formula & space group & case & functional & remark & defect formation enthalpy ΔHf [eV] \\
\hline
GaAl3N4 & I-42m & neutral H interstitial, 40-atom cell, from the pure elements & r2SCAN+D3(BJ)-ATM & - & 3.6 \\
Pd₅Au₂Zn₂ & #12 & neutral Pd vacancy (V_Pd) (next to 3 Au, 6 Pd and 3 Zn), 36-atom cell, from the pure elements & r2SCAN+SOC & doubtful: it includes the strain energy of another functional's geometry & 1.3 \\
ScAuGa & P-6m2 & neutral Au-on-Ga antisite, 36-atom cell, from the pure elements & r2SCAN & doubtful & 0.3 \\
Fe4Co3Ni3 & Pm & neutral Co vacancy (next to 4 Co, 2 Fe and 6 Ni), 40-atom cell, from the pure elements & PBEsol & doubtful & 1.9 \\
FeNi₁₄Si & #123 & neutral Si-on-Ni antisite (Si_Ni) (site 3 of 5), 32-atom cell, from the pure elements & PET-OMat-S (machine-learned potential) & - & -1.6 \\
CsRbTe & P4/nmm & neutral Rb-on-Cs antisite, 24-atom cell, from the pure elements & r2SCAN & - & 0.1 \\
Zr₆FeAl₂ & #189 & neutral Fe-on-Zr antisite (Fe_Zr) (13-fold site), 27-atom cell, from the pure elements & r2SCAN & doubtful: it includes the strain energy of another functional's geometry & 1.1 \\
Y₄SiPTe₂ & #10 & neutral Te vacancy (V_Te) (site 1 of 2), 32-atom cell, from the pure elements & PBEsol & - & 3.8 \\
Ir₂Rh₉Co & #123 & neutral B interstitial (Bᵢ), 48-atom cell, from the pure elements & PET-OMat-S (machine-learned potential) & not the ground state & -0.2 \\
HfNiP & #62 & neutral Ni vacancy (V_Ni), 24-atom cell, from the pure elements & PBEsol & - & 1.2 \\
Ca₅CoO₆ & #12 & neutral H interstitial (Hᵢ), 36-atom cell, from the pure elements & LDA & doubtful: it includes the strain energy of another functional's geometry & -0.2 \\
GaAl₄P₂As₃ & #160 & neutral As vacancy (V_As) (site 3 of 3), 70-atom cell, from the pure elements & r2SCAN & doubtful & 4.0 \\
BaMg₆Zn₄ & #187 & neutral native Mg interstitial (Mgᵢ), 33-atom cell, from the pure elements & r2SCAN+SOC & doubtful: it includes the strain energy of another functional's geometry & 1.6 \\
Sr2ScSbO6 & I4/m & neutral Sb-on-Sr antisite, 30-atom cell, from the pure elements & HSE06 & doubtful: it includes the strain energy of another functional's geometry & 7.0 \\
Sc₃NiGa₃Si₂ & #157 & neutral Si vacancy (V_Si), 27-atom cell, from the pure elements & r2SCAN & - & 1.2 \\
Rb2LaBiS4 & P2/m & neutral S vacancy (next to 2 Bi and 1 La), 32-atom cell, from the pure elements & r2SCAN & - & 3.0 \\